Calculated properties

## freestanding (011)-oriented Hf0.5Zr0.5O2 thin film 8 cation layers thick, cut from the ferroelectric orthorhombic Pca2_1 phase, P ∥ c, alternating Hf/Zr planes, 1 H2O(ads) per face and 1 H⁺ moved (P+ face → P− face) per 37 Å²
one-shot HSE06 on r²SCAN+rVV10 orbitals and geometries results
remark: this method missed its lab check; sensitive to the arrangement of H; the k-mesh can miss a band edge
bulk-referenced ionization potential of the positively polarized surface: 8.15 eV
bulk-referenced ionization potential of the negatively polarized surface: 7.89 eV

## freestanding (100)-oriented monoclinic HfO2 (P21/c) thin film with a thickness of 6 cation layers, both in-plane lattice parameters strained by +3%, bare faces
r²SCAN+rVV10 results
remark: not checked against measurements; the k-mesh can miss a band edge
ionisation potential averaged over the two faces: 7.59 eV
mean electron affinity of the two faces: 3.50 eV
theoretical band gap Eg (counting any surface states): 4.1 eV